Calculated properties

BeCa3O4 in I-42m, #121; DFT (PBEsol) (remark: doubtful: the cell is unstable against strain in DFT); C11 253.1 GPa; C12 68.06 GPa; C13 72.91 GPa; C33 66.93 GPa; C44 27.93 GPa
Ba2LuFeO6 in Fm-3m, #225; SevenNet-0 (machine-learned potential) (remark: not the ground state); C11 20.58 GPa; C12 141.5 GPa; C44 54.13 GPa
CaSnP2 in I-42d; HSE06 hybrid DFT (remark: doubtful: the cell is unstable against strain in DFT); C11 113.4 GPa; C12 44.67 GPa; C13 38.87 GPa; C33 28.86 GPa; C44 22.21 GPa
Cs2AuF in R-3m, #166; SevenNet-l3i5 (machine-learned potential); C11 13.84 GPa; C12 15.22 GPa; C13 8.91 GPa; C33 20.51 GPa; C44 3.93 GPa
MnPtAg in I4mm, #107; HSE06 hybrid DFT (remark: doubtful: the cell is unstable against strain in DFT); C11 42.60 GPa; C12 180.4 GPa; C13 114.9 GPa; C33 116.6 GPa; C44 76.11 GPa
Ag8SF6 in R-3, #148; SevenNet-0 (machine-learned potential); C11 54.23 GPa; C12 44.10 GPa; C13 50.60 GPa; C33 58.28 GPa; C44 1.68 GPa
MgScIrPb in F-43m, #216; PET-OMat-S (machine-learned potential); C11 96.19 GPa; C12 100.8 GPa; C44 46.51 GPa
Mg2Cu6B in Fm-3m, #225; PET-MAD-S 1.6 (machine-learned potential); C11 150.9 GPa; C12 94.89 GPa; C44 -3.49 GPa
Ag2RhO2F in P-3m1, #164; DFT (PBEsol) (remark: doubtful: the cell is unstable against strain in DFT); C11 132.0 GPa; C12 114.5 GPa; C13 86.56 GPa; C33 134.5 GPa; C44 -61.68 GPa
ZrNb2Si2C5 in R3m, #160; DFT (PBEsol) (remark: doubtful: the cell is unstable against strain in DFT); C11 317.3 GPa; C12 116.0 GPa; C13 121.8 GPa; C33 328.4 GPa; C44 -17.22 GPa
ordered Mg0.5Zn0.5Cu in Fm-3m, #225, with the lattice vectors of MgAg2Zn; PET-OMAD-S (machine-learned potential); C11 43.78 GPa; C12 37.20 GPa; C44 -12.96 GPa
BaLaN in P4/nmm, #129; DFT (PBEsol) (remark: doubtful: the cell is unstable against strain in DFT); C11 44.24 GPa; C12 60.04 GPa; C13 9.18 GPa; C33 23.33 GPa; C44 13.21 GPa